DFT results

compound  case  theory  remark  segregation energy from a substitutional site in bulk IrAl (negative if bound) (most stable site) [eV]
substitutional S on the Ir site at the Σ3 (112)[1-10] symmetric tilt grain boundary of CsCl-type IrAl  one solute atom per 0.88 nm²  r²SCAN  not checked against measurements  -1.40